DFT results

r2SCAN+rVV10 run on BiHo2Rb3S6 (space group No. 12) finished: rubidium 4p occupation number per atom = 6.0, VBM-referenced center of mass of the occupied Rb 4p partial DOS = -10.31 eV, holmium 5d occupation number per atom = 1.8, bismuth 6s occupation number per atom = 2.0, VBM-referenced center of mass of the occupied Bi 6s partial DOS = -9.35 eV, bismuth 6p occupation number per atom = 2.1
r2SCAN meta-GGA run on AgPt4Mg5 (space group No. 123) finished: platinum 5d occupation number per atom = 9.4, occupied Pt 5d band center relative to the Fermi level = -3.42 eV, silver 4d occupation number per atom = 9.9, occupied Ag 4d band center relative to the Fermi level = -5.37 eV